pristine molybdenum (110) substrate, surface Mo atom (bonded to 10 Mo, and to C of the adsorbate; level with the adsorbate-free surface's top heavy atom; one of 2 alike) beside intact adsorbed benzotriazole, coverage 0.89 per nm²; r2SCAN ΔSCF on r2SCAN+rVV10 geometries (remark: its lab check passed, but had no case like this); Mo 3d5/2 BE (vs. E_F, one-point calibration to experiment): 227.63 eV; Mo 3d5/2 relative binding energy (substrate line set to zero): -0.27 eV; initial-state contribution to the Mo 3d5/2 core-level shift relative to the substrate peak: -0.18 eV; Mo 3d5/2 core-level shift from the substrate line (final-state part only): -0.09 eV